crystal	case	functional	remark	result
free-standing ZrO2 slab (parent phase: polar orthorhombic Pca21, orientation: (111), cation layers: 3)	P along [001], double-sided H2O adsorption (4 per face) with 1 H⁺ removed at P+ and re-adsorbed at P−, all per 46 Å² cell	r²SCAN+rVV10	not checked against measurements; some molecules are loosely bound and turn easily; sensitive to the arrangement of H; the k-mesh can miss a band edge	electron affinity of the positive polar surface 1.80 eV; electron affinity χ of the negatively poled surface 1.08 eV
vacuum-separated HfO2 (001) slab containing 8 cation planes and constructed from the tetragonal structure (space group P42/nmc)	2 oxygen per 25 Å² of each face exchanged for 2 fluorine apiece, indices for lattice parameters 3.6, 3.6 and 5.2 Å	HSE06 on r²SCAN+rVV10 geometries	not checked against measurements; it may have no barrier to the lower form; only metastable; the k-mesh can miss a band edge	mean electron affinity χ of the two faces, referenced to the bulk conduction band minimum 3.34 eV